{"formula": "Ru4CoNiAl6", "sg": "Cmmm", "case": "(010) surface, 18.5 Å film", "xc": "DFT (r2SCAN)", "remark": "doubtful", "work function [eV]": 4.8}
{"formula": "In2SeS", "sg": "P-3m1", "case": "sheet, 2 layers", "xc": "PBE+D3", "ionization potential [eV]": 6.0}